DFT results

Crystal & Symmetry & Case & Method & Remark & Result \\
\hline
OH-terminated α-cristobalite SiO2(101) with 4.9 single Si-OH groups per nm² & - & band of the symmetric Hf-C stretch of CH bonded to two C and Hf (mixed with the skeletal bend at N bonded to two C and Hf; skeletal bend at HfH bonded to five C, N and O; 2 modes per cell) at the reacting site after the step O-Hf(C5H5)(NMe2)2* → O-HfH(C5H5)(NMe2)* + MeN=CH2 (earlier: HfCp(NMe2)3 binds at O-H and loses NMe2 as HNMe2), 1.6 nm² surface cell & DFT (PBEsol) & such values missed their lab check in r2SCAN+rVV10; the product may have lower forms; less sure, as it couples to atoms that were held & intensity-weighted mean harmonic frequency 304 cm-1 \\
corundum (aluminum oxide) & - & C–N complex (C_Al–N_O), charge 0, C1 symmetry, local vibrational mode: the highest of 3, shared by the defect's C and N & HSE06 at r2SCAN's lattice & its lab check passed, but had no case like this & harmonic vibrational frequency 1530 cm-1 \\
β-silicon nitride & - & interstitial N, charge +2, Cs symmetry, local vibrational mode: the only one, mainly a stretch of N-N & DFT (r2SCAN) & - & harmonic vibrational frequency 1958 cm-1; harmonic vibrational frequency with the defect's ¹⁴N replaced by ¹⁵N 1922 cm-1; harmonic frequency with ¹⁵N substituted for ¹⁴N at an N site 1.17 Å from the defect N atom 1929 cm-1 \\
monoclinic hafnia & - & S–Si complex (S_O–Si_Hf), charge 0, at a 4-fold site of O, C1 symmetry, local vibrational mode: the only one, mainly a stretch of O-Si & PBEsol at r2SCAN's lattice & its lab check passed, but had no case like this; may lie within the host's longitudinal optical band & harmonic vibrational frequency 822 cm-1 \\
H-terminated Si(110) (apart from the reaction site) & - & band of the Si-H stretch of SiH bonded to three Si (2 modes per cell) at the reacting site after the step Cl* + H* → HCl(g) (at two bonded surface atoms (Ge-Cl and Ge-H)), 1.3 nm² surface cell & r2SCAN+rVV10 & the product may have lower forms & intensity-weighted mean harmonic frequency 2141 cm-1; ν_anh (Morse estimate) 2061 cm-1; harmonic wavenumber after deuteration (H → D) 1540 cm-1 \\
4H-silicon carbide & P6_3mc & C–Mg complex (C_Si–Mg_Si), 4H polytype, charge 0, C1 but nearly Cs symmetry, local vibrational mode: the 4th highest of 4, mostly of atoms other than the defect's C, in a phonon gap & DFT (r2SCAN) & its lab check passed, but had no case like this; the ground state's spin is unsure & harmonic vibrational frequency 655 cm-1; harmonic frequency with ¹³C substituted for ¹²C at the defect C atom 654 cm-1 \\
HfZrO4 & Pc & Sr on Hf's site next to interstitial H, polar orthorhombic phase, Hf and Zr in alternate (001) planes, charge -1, C1 symmetry, local vibrational mode: the 2nd highest of 2, a bend or wag of H across its bond to O & DFT (r2SCAN) & - & harmonic vibrational frequency 961 cm-1; harmonic wavenumber after ¹⁶O → ¹⁸O isotopic substitution of one oxygen atom 0.97 Å from the defect's hydrogen 959 cm-1 \\